First-principles data

## CdPbHg2Zn2S6 (P1)
LDA results
remark: doubtful: it includes the strain energy of another functional's geometry
E_mix (ref. CdHgZnS3 and PbHgZnS3, both C2): 7.059 meV/atom